Formula, Symmetry, Theory, ωp [eV], RMS Fermi velocity [×10⁵ m/s], Interconnect figure of merit ρλ [×10⁻¹⁶ Ω m²], Minimum plasma frequency [eV], "ωp,max [eV]", ρ × λ (best axis) [×10⁻¹⁶ Ω m²]
hexagonal ErZnIn, No. 194, DFT-r2SCAN, 4.22, 4.83, 15.8, 3.49, 4.54, 14.8
Sc8RuSn2, Immm, DFT-r2SCAN, 2.23, 2.38, 25.8, 1.88, 2.73, 18.1